Simulation summary

- monoclinic S2 Sn1 Sr1 (0 1 0) (Cm, No. 8), 5.9 Å thin film: PBEsol electron affinity (EA) 2.3 eV
- orthorhombic ordered Cd₀.₅Hg₀.₅S (0 1 0) (Pmc2₁, No. 26), 21.5 Å thin film: r2SCAN+rVV10 electron affinity (EA) 5.2 eV
- monoclinic Al2 Ga1 P2 Sb1 (0 1 0) (Cm, No. 8), 10.0 Å thin film: r2SCAN electron affinity (EA) 4.3 eV
- monoclinic Hg2 Mg1 Se1 Te2 (0 1 0) (Cm, No. 8), 9.0 Å thin film: LAK electron affinity (EA) 4.0 eV